Simulation summary

La5AsS4 in I4/mmm
functional: r²SCAN+rVV10
first-neighbor distance r(La–S): 2.93 Å
first-neighbor distance r(La–As): 2.97 Å

Ba2VO4Cl in Pbcm
functional: DFT (r2SCAN)
calculated Eg^dir: 4.30 eV

Li4Mn3Fe3Te2O16 in Cm
functional: r²SCAN+U
first-neighbor distance r(Li–O): 1.82 Å
first-neighbor distance r(Mn–O): 1.88 Å
first-neighbor distance r(Fe–O): 1.92 Å
first-neighbor distance r(Te–O): 1.92 Å

PdRuF6 in R-3
functional: r²SCAN shifted to the HSE06 gap
long-wavelength index of refraction: 1.99
ε∞: 3.96
n(589 nm): 2.19
optical birefringence (λ → ∞): 0.242
birefringence at a wavelength of 589 nm: 0.456
photon energy at which the direct absorption coefficient reaches 1 μm⁻¹: 2.37 eV

Cs6Br5Cl in C2/m
functional: r²SCAN+rVV10
effective mass of holes in the [10−1] direction: 2.4 mₑ
effective mass of holes in the [101] direction: 9.2 mₑ
b-axis hole mass mh,b: 9.4 mₑ

K2SrBr2Cl2 in C2/m
functional: r²SCAN+rVV10
me*: 0.40 mₑ

Sc5Se4 in I4/m
functional: DFT (r2SCAN)
bulk resistivity times mean free path along the axis where the product is largest: 49.5 ×10⁻¹⁶ Ω m²

TaRu6Al5 in Cmmm
functional: DFT (r2SCAN)
remark: metallic, and in good metals electrons carry most of the heat
K/G: 1.91
longitudinal sound velocity: 6.50 km/s
transverse elastic wave velocity vt: 3.61 km/s
average sound velocity: 4.02 km/s
Debye temperature TD: 501 K
minimal lattice thermal conductivity (k_min): 1.3 W/m-K